BaCaPb [P4/nmm] was studied in GW (G0W0 from r²SCAN), where its calculated VBM–CBM gap equals 0.77 eV.

rhombohedral Nb$_{3}$OsZr [No. 160] was studied in DFT-HSE06, where its calculated VBM–CBM gap equals 0.00 eV.

tetragonal Nb$_{8}$Ni [No. 139] was studied in MACE-MPA-0 (machine-learned potential) (remark: without LO-TO splitting), where its highest Γ-point phonon frequency equals 204 cm^-1.

Within r²SCAN+rVV10, orthorhombic MgOZr$_{3}$ [No. 63] is found to have a formation energy per atom of -1.16 eV atom⁻¹.

LiAg2PCl6 [R3] was studied in DFT (LDA), where its calculated VBM–CBM gap equals 2.81 eV.

Within rVV10, triclinic Br$_{6}$PdTe$_{2}$ [No. 2] (at 6 GPa) is found to have a longest Te bond length in the first coordination shell of 2.594 Å and a ΔV/V$_{0}$ of -18.02 %.

ZnN6 [C2] (+2.4% biaxial strain in the (010) plane) was studied in DFT-r2SCAN (remark: doubtful), where its electron effective mass m* equals 1.27 m_0.

Within DFT-r2SCAN, orthorhombic Ag$_{13}$In$_{3}$ [No. 38] (+1% uniaxial strain along [100]) is found to have a lattice constant a of 8.487 Å, a lattice parameter b of 8.260 Å, a c-axis lattice parameter of 8.288 Å, a D$_{calc}$ of 9.985 g/cc, a ⟨d$_{NN}$⟩ of 2.885 Å and a distance from indium to the closest atom in its first coordination shell of 2.869 Å.

Within CHGNet 0.3.0 (machine-learned potential), A15 V3Si [Pm-3n] (+0.5% uniaxial strain along [110]) is found to have an E(ε) − E(0) of 0.079 meV atom⁻¹ and a tension-positive uniaxial stress of 0.676 GPa.

orthorhombic Al$_{3}$Ta$_{2}$Zn$_{3}$ [No. 47] was studied in PET-OMat-S (machine-learned potential), where its formation energy per atom equals -0.17 eV atom⁻¹.

Within SOGGA, trigonal AlFeTa$_{3}$V$_{7}$ [No. 156] (on the lattice of Ta3Mn7FeAl) is found to have a N(E) within ~0.4 eV of E$_{F}$ of 0.867 states/eV per atom.

orthorhombic Mn$_{3}$Sn$_{2}$ [No. 62] (+5.4% shear strain between [100] and [010]) was studied in DFT-HSE06, where its calculated VBM–CBM gap equals 0.00 eV.